Simulation summary

Within RPBE ΔSCF on r2SCAN+rVV10 geometries, a surface Rh atom (bonded to 9 Rh, and to C and Al of the adsorbate; 0.2 Å above the adsorbate-free surface's top heavy atom; one of 2 alike) beside the adsorbed product of the step AlMe3 → AlMe2* + Me* on clean Rh(111) surface (areal coverage of 1.01 per square nanometer) (remark: its lab check passed, but had no case like this; the product may have lower forms) is found to have a core-level Rh 3d5/2 binding energy (from the Fermi level, calibrated to one measured line) of 307.14 eV and a core-level Rh 3d5/2 binding-energy shift (relative to the substrate's own line) of -0.08 eV.